We ran PBEsol on CaMg5La4 (space group #10) and found that its V/N is 29.3 Å³ per atom.